Crystal & System & Theory & Remark & ΔE of ligand uptake [eV] \\
\hline
SnF4(001) surface & reaction Sn(C2H5)3* + F* + C2H6(g) → Sn(C2H5)4* + HF(g) at a top Sn atom (originally bonded to 6 F), 1.65 nm² cell & RPBE//r2SCAN+rVV10 & not checked against measurements; a ligand is more a radical than an anion; a state is an ion pair, not a neutral adsorbed molecule; a state may be metastable; its electronic state is in doubt & 2.62 \\
F-covered monoclinic ZrO2(-111), 18.0 F atoms/nm² & reaction Zr(Me2amd)2* + F* + H(Me2amd)(g) → Zr(Me2amd)3* + HF(g) (Me2amd = N,N'-dimethylacetamidinate) at a top Zr atom (originally bonded to 6 F; already out on the surface, 6.4 Å from its lattice site), in a rebuilt form of the surface, 1.33 nm² cell & rev-vdW-DF2//r2SCAN+rVV10 & not checked against measurements; includes a rearrangement of the surface; the surface has many rebuilt forms, and lower ones may exist; the surface is metastable, as it has a lower form & 0.59 \\
HfF4(-111) & reaction Hf(OCH3)* + F* + CH3OH(g) → Hf(OCH3)2* + HF(g) at a top Hf atom (originally bonded to 6 F), 1.78 nm² cell & RPBE//r2SCAN+rVV10 & not checked against measurements; a state may be metastable & 0.64 \\
amorphous-state ZrF4 & reaction ZrI* + F* + HI(g) → ZrI2* + HF(g) at a top Zr atom (originally bonded to 6 F), 1.39 nm² cell & HSE06-D3(BJ)//r2SCAN+rVV10 & not checked against measurements; one site of one small amorphous model & 0.41 \\